Calculated properties

At the HSE level, interstitial N in MgO (Fm-3m) (in the lowest form on its migration path) (remark: a rival form or path lies close; not checked against measurements) shows a lowest principal value of the elastic dipole (positive if it expands the crystal) (charge -1, Fermi level at the valence band top) of 11.1 eV, a middle principal value of the elastic dipole (positive if it expands the crystal) (charge -1, Fermi level at the valence band top) of 22.1 eV and a highest principal value of the elastic dipole (positive if it expands the crystal) (charge -1, Fermi level at the valence band top) of 22.7 eV.

At the DD-r2SCAN level, Mn_Si in beta-Si3N4 (P6_3/m, no. 176) (lowest-energy configuration for each charge state) (remark: the supercell may bias an open shell's anisotropy; not checked against measurements) shows a lowest principal value of the elastic dipole (positive if it expands the crystal) (charge -2, Fermi level at the valence band top) of 14.5 eV, a middle principal value of the elastic dipole (positive if it expands the crystal) (charge -2, Fermi level at the valence band top) of 22.0 eV and a highest principal value of the elastic dipole (positive if it expands the crystal) (charge -2, Fermi level at the valence band top) of 23.6 eV.

According to DD-r2SCAN, the (As_N–As_N) defect complex in alpha-GaN (lowest-energy configuration for each charge state) (remark: not checked against measurements) has a lowest principal value of the elastic dipole (positive if it expands the crystal) (charge 0) of 42.8 eV, a middle principal value of the elastic dipole (positive if it expands the crystal) (charge 0) of 43.9 eV and a highest principal value of the elastic dipole (positive if it expands the crystal) (charge 0) of 46.4 eV.

At the HSE level, the (Zn_Ga–Si_Ga) defect complex in InGaZnO4 (P2/m, no. 10) (cation-ordered supercell, global-minimum configuration found per charge state) (remark: the supercell may bias an open shell's anisotropy; not checked against measurements) shows a lowest principal value of the elastic dipole (positive if it expands the crystal) (charge +1, Fermi level at the valence band top) of -0.8 eV, a middle principal value of the elastic dipole (positive if it expands the crystal) (charge +1, Fermi level at the valence band top) of -0.4 eV and a highest principal value of the elastic dipole (positive if it expands the crystal) (charge +1, Fermi level at the valence band top) of 8.1 eV.

According to r²SCAN, Co_Ti in α-Ti (P6_3/mmc, no. 194) (remark: the same calculation in PBEsol missed its lab check) has a lowest principal value of the elastic dipole (positive if it expands the crystal) of -5.4 eV, a middle principal value of the elastic dipole (positive if it expands the crystal) of -5.0 eV and a highest principal value of the elastic dipole (positive if it expands the crystal) of -5.0 eV.

According to DD-r2SCAN, the (N_i–Ge_Al) defect complex in w-AlN (lowest-energy configuration for each charge state) (remark: not checked against measurements) has a lowest principal value of the elastic dipole (positive if it expands the crystal) (charge -2, Fermi level at the valence band top) of 12.2 eV, a middle principal value of the elastic dipole (positive if it expands the crystal) (charge -2, Fermi level at the valence band top) of 18.1 eV and a highest principal value of the elastic dipole (positive if it expands the crystal) (charge -2, Fermi level at the valence band top) of 29.1 eV.

According to DD-r2SCAN, Ru_C in cubic diamond (C) (lowest-energy configuration for each charge state) has a lowest principal value of the elastic dipole (positive if it expands the crystal) (charge -1, Fermi level at the valence band top) of 34.9 eV, a middle principal value of the elastic dipole (positive if it expands the crystal) (charge -1, Fermi level at the valence band top) of 34.9 eV and a highest principal value of the elastic dipole (positive if it expands the crystal) (charge -1, Fermi level at the valence band top) of 43.3 eV.

According to r²SCAN, Au_i in cubic In2O3 (most stable configuration on the diffusion path) (remark: not checked against measurements) has a lowest principal value of the elastic dipole (positive if it expands the crystal) (charge +3, Fermi level at the valence band top) of 16.4 eV, a middle principal value of the elastic dipole (positive if it expands the crystal) (charge +3, Fermi level at the valence band top) of 23.0 eV and a highest principal value of the elastic dipole (positive if it expands the crystal) (charge +3, Fermi level at the valence band top) of 25.6 eV.